Computed values

* Al₄Si₂C₅ (#166): r2SCAN E_form -0.18 eV per atom
* Mg2NbO2F3 (Pmn21): r2SCAN net magnetic moment μ 0.00 μB per atom
* (100) Pt₃O₄ surface (#223): r2SCAN surface formation energy 1.48 J/m²
* K₄Sr₂₈Sn₁₁Bi₂₈ (#81): HSE06 theoretical VBM–CBM gap 0.71 eV